DFT results

Q: What does B2GP-PLYP-D3(BJ)//ωB97X-D3(BJ) give for the gas-phase dissociation Ge(CH2SiMe3)Cl3 → Ge(CH2SiMe3)Cl2 + Cl (remark: not checked against measurements)?
A: The bond cleavage energy at 0 K is 3.97 eV.